Computed values

According to r2SCAN, ZnTaNi2 (space group P4/mmm) has an elastic modulus C13 of 164.3 GPa, an elastic modulus C33 of 234.3 GPa, an elastic modulus C44 of 123.9 GPa, a Poisson's ratio (Voigt–Reuss–Hill average) of 0.331, a longitudinal sound speed in the polycrystalline material of 4.955 km/s and a transverse sound velocity v_t of the polycrystalline aggregate of 2.489 km/s. According to r2SCAN, KInSe2 (space group No. 166) has an elastic modulus C13 of 22.59 GPa, an elastic modulus C33 of 67.31 GPa, an elastic modulus C44 of 22.16 GPa, a Poisson's ratio (Voigt–Reuss–Hill average) of 0.275, a longitudinal sound speed in the polycrystalline material of 3.845 km/s and a transverse sound velocity v_t of the polycrystalline aggregate of 2.143 km/s.